DFT results

Task: estimate the DFT-PBE result for B2AsSb [P-4m2].
Answer: calculated smallest valence-to-conduction band gap at the same k-point 0.891 eV

Task: estimate the MACE-MPA-0+D3(BJ) (machine-learned potential) result for Ag2Bi2SO3 [Imm2].
Answer: formation energy per atom -0.72 eV per atom

Q: What does DFT-PBE give for the silver cobalt oxide AgCoO2 [P4/mmm] (remark: not the ground state)?
A: The net magnetization is 0.78 μB per atom.

Task: estimate the RPBE result for BaSrHfTiO6 [F-43m] (-0.8% biaxial strain in the (001) plane).
Answer: calculated smallest valence-to-conduction band gap at the same k-point 2.520 eV

Task: estimate the PBEsol0 result for ordered Sc0.8In0.2N [I4/mmm] (+1.5% biaxial strain in the (001) plane).
Answer: calculated smallest valence-to-conduction band gap at the same k-point 1.923 eV

Task: estimate the DFT-PBEsol result for SrFeCO2 [P4/mmm] (-4.5% uniaxial strain along [001]).
Answer: net magnetization 0.33 μB per atom

Task: estimate the SevenNet-l3i5 (machine-learned potential) result for the cerium vanadium oxide CeVO4 [I4_1/amd] (-0.8% biaxial strain in the (100) plane).
Answer: energy difference ΔE with respect to the unstrained lattice 1.464 meV atom⁻¹ and avg. in-plane stress (+ = tension) -2.011 GPa

Task: estimate the DFT-PBE result for ScInGaN3 [P3m1] (+0.75% uniaxial strain along [1-100]).
Answer: lowest zone-centre optic mode frequency (negative when imaginary) 87.86 cm-1

Q: What does DFT-PBE give for a two-dimensional structure of nickel niobium selenide NiNbSe4?
A: The work function Φ is 5.03 eV.

Task: estimate the HSE03 result for the barium calcium titanium oxide BaCaTi2O6 [Amm2].
Answer: calculated energy band gap 3.40 eV

Q: What does DFT-PBEsol give for CsBrF6 [R-3] (-1.5% uniaxial strain along [0001])?
A: The energy difference ΔE with respect to the unstrained lattice is 0.407 meV atom⁻¹ and the σ (uniaxial, tension positive) is -0.438 GPa.

Task: estimate the GW (G₀W₀@PBE) result for 3R-MoSSe [R3m] (-1% biaxial strain in the (0001) plane).
Answer: calculated smallest valence-to-conduction band gap at the same k-point 2.284 eV